Calculated properties

At the TM level, tetragonal MgCdTeSe (P4/mmm) (superlattice, 1/1 stacking) shows an electronic DOS in a window of about ±0.4 eV centered on the Fermi energy of 0.193 states/eV per atom.

According to DFT-r2SCAN, orthorhombic MnFe₃Co₃Pt (Pmm2) (superlattice, 1/1 stacking) has an electronic DOS in a window of about ±0.4 eV centered on the Fermi energy of 0.597 states/eV per atom, a spin polarization near EF of -38.16 % and a largest local spin magnetic moment μ_spin of 3.032 μ_B.

At the SG4 level, orthorhombic Mg₂Cd₄AlGa (Amm2) (superlattice, 1/1 stacking) (remark: doubtful: the cells may differ in a second way, such as a distortion that only some of them made, so their differences needn't come from the stated change) shows an electronic DOS in a window of about ±0.4 eV centered on the Fermi energy of 0.315 states/eV per atom.

According to DFT (LDA), orthorhombic Mo₂CoNi (Pmm2) has an electronic DOS in a window of about ±0.4 eV centered on the Fermi energy of 0.893 states/eV per atom.

According to LAK, monoclinic Fe₃Ni (C2/m) has an electronic DOS in a window of about ±0.4 eV centered on the Fermi energy of 0.723 states/eV per atom, a spin polarization near EF of -68.42 % and a largest local spin magnetic moment μ_spin of 2.832 μ_B.

At the DFT-HSE06 level, AlTe (Fm-3m) shows an electronic DOS in a window of about ±0.4 eV centered on the Fermi energy of 0.388 states/eV per atom.

According to DFT-PBEsol, trigonal MgCo₂Zn₃SnSi (P3m1) (superlattice, 2/2 stacking) has an electronic DOS in a window of about ±0.4 eV centered on the Fermi energy of 0.401 states/eV per atom.

At the DFT-r2SCAN level, In2AsP (P4/mmm) (1 + 1 superlattice) shows an electronic DOS in a window of about ±0.4 eV centered on the Fermi energy of 0.485 states/eV per atom, a G_Hill of 38.09 GPa, a polycrystalline Young's modulus (Hill) of 98.11 GPa, a polycrystalline Poisson's ratio ν (Hill average) of 0.288, a polycrystalline longitudinal sound velocity of 4.486 km s⁻¹ and an aggregate shear-wave velocity VS of 2.448 km s⁻¹.

According to DFT-PBEsol, NbCrN (P4/nmm) has an electronic DOS in a window of about ±0.4 eV centered on the Fermi energy of 0.392 states/eV per atom.

According to DFT-PBEsol, orthorhombic silver aluminium diselenide (Pmn2₁) has an electronic DOS in a window of about ±0.4 eV centered on the Fermi energy of 0.046 states/eV per atom.

According to DFT-r2SCAN, orthorhombic TiCo₂CuGa₂ (Amm2) has an electronic DOS in a window of about ±0.4 eV centered on the Fermi energy of 0.574 states/eV per atom.

At the r2SCAN+D3(BJ) level, rhombohedral NbSeS (R3m) (superlattice, 1/1 stacking) shows an electronic DOS in a window of about ±0.4 eV centered on the Fermi energy of 0.700 states/eV per atom, a G_Hill of 29.77 GPa, a polycrystalline Young's modulus (Hill) of 74.69 GPa, an elastic stiffness constant C11 of 171.8 GPa, an elastic stiffness constant C12 of 58.17 GPa and an elastic stiffness constant C13 of 8.25 GPa.